rev-vdW-DF2 predicts that WP2 (space group Cmc21) has an energy of a C2/m polymorph relative to this structure of 0.017 eV atom⁻¹.